DFT results

| Crystal | Symmetry | Case | Functional | Remark | Result | measured |
|---|---|---|---|---|---|---|
| AlB3N4 | #215 | -1.5% [111] uniaxial strain | GFN1-xTB (tight binding) | - | strain energy 2.672 meV per atom; σ (uniaxial, tension positive) -7.954 GPa | - |
| CsScS2 | P63/mmc | - | HISS | without LO-TO splitting | top zone-centre optical mode 384 cm-1 | - |
| ScBi2S4Br | #12 | - | BEEF-vdW | without LO-TO splitting | top zone-centre optical mode 289 cm-1 | - |
| InAsS3 | #36 | - | MACE-MPA-0+D3(BJ) (machine-learned potential) | - | formation energy -0.44 eV/atom | - |
| Hf5Ga2C3 | #166 | at 4 gigapascals | PET-OMAD-S (machine-learned potential) | - | atomic volume 14.8 Å³/atom | - |
| MgZn4STe4 | I-4 | - | HSE06 | - | calculated E_gap 2.43 eV | - |
| Y2CuIn | #225 | - | MS0 | - | D(E) averaged from about 0.2 eV below to about 0.2 eV above EF 0.645 states/eV per atom; Fermi-surface average of vF 3.250 10⁵ m/s | - |
| Mo3S2SeTe3 | #8 | - | r2SCAN+D3(BJ) | - | lowest zone-centre optic mode frequency (negative when imaginary) 83.05 cm-1 | - |
| Lu4TeS5 | #6 | - | r2SCAN+D3(BJ) | doubtful: it includes the strain energy of another functional's geometry | excess enthalpy over a mechanical mixture of P21/m Lu2Te3 and P21/m Lu2S3 16.44 meV per atom | - |
| HfV3C4 | #221 | - | HSE06 | without LO-TO splitting | top zone-centre optical mode 837 cm-1 | - |
| Pt3SO5 | #146 | - | RPA@r2SCAN | - | formation energy -0.44 eV/atom | - |
| gadolinium tantalate | #13 | (001) plane strained biaxially by -2% | HSE06 | without LO-TO splitting | top zone-centre optical mode 837 cm-1 | - |
| Ca2HgNAs | P4/mmm | - | HSE06 | - | atomic volume 20.4 Å³/atom | - |
| MgYZn2Hg | #119 | - | LDA | - | D(E) averaged from about 0.2 eV below to about 0.2 eV above EF 0.578 states/eV per atom | - |
| HgInPTe | #160 | in the HgInPSe lattice | PET-MAD-S 1.6 (machine-learned potential) | without LO-TO splitting | top zone-centre optical mode 337 cm-1 | - |
| 2H-YCuO2 | - | +1.6% [0001] uniaxial strain | PBEsol+U | - | calculated E_gap 3.08 eV | unstrained YCuO2 (phase not stated): optical gap 3.5 eV |